Calculated properties

| Crystal | Space group | Case | Theory | Remark | Electron affinity (EA) [eV] |
|---|---|---|---|---|---|
| monoclinic Ca2HfPbO6(010) surface | P21/c | 8.7 Å thick | r2SCAN+rVV10 | - | 4.33 |
| triclinic Mg2CuAs2O8(001) surface | P-1 | 12.4 Å thick | DFT-r2SCAN | - | 5.74 |
| BaFe2H6 | P6/mmm | (10-11) surface, 6.2 Å film | DFT-r2SCAN | - | 3.28 |
| CsCNSe | Pnma | (010) surface, 6.3 Å film | EV93 | - | 1.43 |
| orthorhombic ordered Si0.5Sn0.5(100) surface | Pmna | hydrogen-terminated film, 8.3 Å thick | DFT-PBEsol | - | 3.80 |
| TiSn3S2Se6 | - | Te-for-S substitution (next to 2 Sn and 1 Ti) in a sheet, with 25% tellurium | SCAN | doubtful | 5.72 |
| monoclinic BaSr5O6(010) surface | C2/m | 5.5 Å thick | SG4 | - | 1.71 |
| monoclinic SrSnS2(100) surface | P21/m | 8.4 Å thick | DFT-r2SCAN | - | 3.02 |
| WMo2S6 | - | Cr-for-W substitution in a sheet, substituted fraction x = 1/4 | DFT-PBEsol | - | 4.44 |
| W2MoS4Te2 | - | neutral antisite Mo on the Te sublattice (next to 1 Mo and 2 W) in a sheet, 27-atom supercell | DFT-HSE06 | doubtful | 3.22 |
| monoclinic MnGa2O4(010) surface | C2/m | 7.5 Å thick | DFT-HSE06 | not the ground state | 3.26 |
| Cs2PdH4 | P42/mnm | (100) surface, 15.3 Å film | WC | - | 0.98 |